Calculated properties

a-In–Ga–Zn–O with cation ratio In:Ga:Zn = 2:2:1, O atom (bonded to 2 Ga and 1 Zn at 1.80 to 1.92 Å), quenched structure 7, no defects / r2SCAN with semicore states (remark: such values missed their lab check; a learned potential made the glass) / ¹⁷O C_Q: 4.98 MHz
Rh (Fm-3m, cubic), biaxial tension, ε_xx = ε_yy, σ_zz = 0, z ⊥ (110) / r²SCAN (remark: run without spin, though a magnetic state lies lower at the highest stress) / ε_zz at ε_xx = ε_yy = 0.8%: -0.5 % / ε_zz at ε_xx = ε_yy = 2%: -1.1 % / ε_zz at ε_xx = ε_yy = 4%: -2.0 % / ε_zz at ε_xx = ε_yy = 6%: -2.9 % / ε_zz at ε_xx = ε_yy = 8%: -3.6 %
N2 O1 Si2 (Cmc2_1, orthorhombic), B(i) center / DD-RSH-CAM (remark: a lower state may be missing; this method missed its lab check on levels) / ZPL energy for hole capture by the -1 charge state: 4.28 eV / Franck–Condon shift for hole capture at charge -1: 0.92 eV / avg. phonon energy (h⁺ capture at q = -1): 107 meV / classical barrier ΔE_b for non-radiative hole capture in the -1 charge state: 3.08 eV / PL band maximum ħω_max for radiative capture of a VBM hole in charge state -1: 3.37 eV / free-to-bound emission linewidth at 300 K (hole capture in charge state -1): 0.75 eV
stack of amorphous Al2O3 on bixbyite In2O3(001), interface index 1 / r²SCAN (remark: one small model of the interface; the same calculation in HSE06 missed its lab check) / valence band offset (VBM of bixbyite In2O3 less that of amorphous Al2O3): 0.05 eV / conduction band offset (CBM of amorphous Al2O3 less that of bixbyite In2O3): 2.65 eV
gas-phase reaction GaMe2(SMe) → GaMe2 + SMe / ωB97M-V//PBE0-D3(BJ) (remark: not checked against measurements) / bond dissociation enthalpy at 298 K: 345.8 kJ mol⁻¹ / Δ_rG (298 K, 1 bar): 298 kJ mol⁻¹ / Δ_rG (500 K, 1 bar): 263 kJ mol⁻¹ / Δ_rG (700 K, 1 bar): 229 kJ mol⁻¹
[Fe(NH3)5(H2O)]³⁺ + NH3 ⇌ [Fe(NH3)6]³⁺ + H2O in water / ωB97M-V/C-PCM//B3LYP-D4 with no outer waters (remark: the same calculation in ωB97M-V/SMD missed its lab check) / log₁₀ K_bind (25 °C): 6.6
Rh interstitial migrating along the Σ3 (112)[1-10] symmetric tilt boundary of a bicrystal of CsCl-type RhAl / GGA-PBEsol (remark: not checked against measurements) / E_seg relative to the same defect in bulk RhAl (negative = bound): -2.53 eV
Cu2O(100) surface bearing 5.6 bridging OH groups per nm², representing the native oxide of copper, reaction RuO4 → RuO3* + O*, supercell area of 1.43 nm² / rev-vdW-DF2//r2SCAN+rVV10 (remark: r2SCAN+rVV10 missed its lab check on barriers; a lower path may exist; a spin crossing wasn't calculated; a structure isn't fully relaxed; its electronic state is in doubt) / E_TS relative to the separated reactants: -0.37 eV
4H-SiC (P63mc), vacancy of C next to a vacancy of Si, 4H polytype, charge +1, spin 3/2, on the hexagonal site of C and the hexagonal site of Si, about C3v symmetry, nucleus: Si with 4 C at 1.88 to 1.89 Å, 3.58 Å from the atom with the most spin, mean of 3 alike / r2SCAN on HSE06 geometries (remark: a state with opposed spins is lower; not HSE06's ground state) / Voronoi atomic spin population ρ: 0.000 electrons
InGaZnO4 (P2/m), Mg on Zn's site next to a vacancy of Ga, Ga and Zn ordered in rows, charge -3 / r²SCAN / QTAIM charge of a single Zn atom 2.8 Å away from the defect centre: 1.32 e / Bader charge of one O atom 2.9 Å from the defect center (lower value of the 2 types at that distance): -1.37 e / q_Bader(O) for one atom 2.9 Å from the defect center (higher of 2 distinct values at this distance): -1.27 e / Bader charge of one O atom 3.4 Å from the defect center (lower value of the 2 types at that distance): -1.32 e / q_Bader(O) for one atom 3.4 Å from the defect center (higher of 2 distinct values at this distance): -1.23 e / mean Bader charge on 2 Zn atoms at 3.6 Å from the defect centre: 1.31 e
conversion of adsorbed CCHCH2CCCH2CH2CO and adsorbed oxygen into adsorbed CCHCHCCCH2CH2CO and adsorbed OH on Ru(0001) / harmonic transition-state theory on rev-vdW-DF2 (remark: this method missed its lab check on barriers) / log10 of the forward rate coefficient in s⁻¹ per surface site at 200 °C, for unit coverages of the reactants: -0.8 / log10 of the forward rate coefficient in s⁻¹ per surface site at 300 °C, for unit coverages of the reactants: 1.7 / log10 of the forward rate coefficient in s⁻¹ per surface site at 400 °C, for unit coverages of the reactants: 3.4 / log10(k_rev/s⁻¹) at 300 °C, per site at unit coverages: 4.9
dissociative attachment process e + SiHClBrI → H + SiClBrI⁻ in the gas phase / CCSD(T)//ωB97X-D3(BJ) (remark: not checked against measurements) / 0 K thermochemical threshold energy: 0.62 eV